First-principles data

HSE06 gives cubic LiNa2Sb (Fm-3m, No. 225) (remark: doubtful: the cell and its end members may not have kept one structure) a ΔH_mix relative to Li3Sb (Fm-3m) and Na3Sb (Fm-3m) of 113.6 meV/atom.

PET-OMat-S (machine-learned potential) gives tetragonal Cu2SrZr (P4/mmm, No. 123) (remark: without LO-TO splitting) a highest Γ-point phonon frequency of 159 1/cm.

HSE06 predicts that triclinic NiPtV10 (P-1, No. 2) has a calculated energy gap of 0.0 eV.

PBEsol predicts that B2 PdCu (Pm-3m) (-1% biaxial strain in the (111) plane) (remark: without LO-TO splitting) has a highest Γ-point phonon frequency of 235 1/cm.